DFT results

With PBEsol, we obtain for a Cs-for-Ba substitution (7-fold site) in Ba3VO6 [Cmc21] (8.33% Cs) a max. atomic spin moment ms of 0.627 μB. With optB88-vdW, we obtain for Na16SbSe15 [P3m1] a max. atomic spin moment ms of 0.215 μB. With r²SCAN+rVV10, we obtain for LiFeO3 [P1] (remark: not the ground state) a max. atomic spin moment ms of 2.345 μB. With PBEsol, we obtain for the (11-20) V2O3 surface [R-3] (7.2 Å film) a max. atomic spin moment ms of 1.454 μB. Calculations on the (001) NiTi2O5 surface [Cmcm] (14.8 Å film) with PBEsol yield a max. atomic spin moment ms of 1.508 μB. Calculations on the (010) NbCrTe5 surface [P21/m] (9.3 Å film) with HISS yield a max. atomic spin moment ms of 3.644 μB. With HSE06, we obtain for Na2MoF6 [P-31m] a max. atomic spin moment ms of 1.736 μB. Calculations on MnGeO3 [Cmcm] with LDA+U (remark: not the ground state) yield a max. atomic spin moment ms of 4.656 μB. In the lab, MnGeO3 (orthopyroxene (enstatite type), Pbca) shows an ordered moment of 4.04 μB (for Mn, 4.2 K, second Mn sublattice, neutron diffraction). With r²SCAN, we obtain for Mo3FeS4 [P-1] a max. atomic spin moment ms of 3.368 μB. With HSE06, we obtain for a (110) thin film of Cs2TlMnCl6 (about 8 Å thick (on the ordered crystal's own axes), with I for the outermost Cl) a max. atomic spin moment ms of 4.245 μB. With HSE06, we obtain for KMnF6 [R-3m] a max. atomic spin moment ms of 2.433 μB. Calculations on a Sb-for-Te substitution (6-fold site) in La2Te3MoO12 [Pnma] (1 in 12) with HLE17 (remark: doubtful: differences from other cells or methods may come from unequal k-meshes, smearings or other settings) yield a max. atomic spin moment ms of 0.246 μB. Calculations on a neutral As-on-In antisite (site 1 of 2) in InGa2N2As [P3m1] (48-atom cell) with rMS-RPBEl yield a max. atomic spin moment ms of 0.000 μB. With r²SCAN, we obtain for RbNiInCl6 [P312] a max. atomic spin moment ms of 1.624 μB. With r²SCAN, we obtain for the (001) surface of MnSe2O5 [C2/c] (12.7 Å film) a max. atomic spin moment ms of 4.391 μB. With M06-SX, we obtain for a neutral Al vacancy (site 3 of 3) in In4Al3P5Sb2 [Cm] (42-atom cell) a max. atomic spin moment ms of 0.234 μB.